With r2SCAN, we obtain for Ta3Co6AsP5 (P31c) (dopants on mutually distant sites) a minimum As–As separation of 6.872 angstrom. With r2SCAN, we obtain for B24C5As (Cm) (middle pair) a minimum As–As separation of 4.381 angstrom. With r2SCAN, we obtain for Mg4Cd4S2AsTe5 (P1) (dopants close together) a minimum As–As separation of 2.625 angstrom. With r2SCAN, we obtain for Nb5AsTe2 (P1) (middle pair) a minimum As–As separation of 3.378 angstrom. Calculations on Y4Zn2Ge2AsN7 (Pm) (dopants on mutually distant sites) with HSE06 yield a minimum As–As separation of 5.667 angstrom.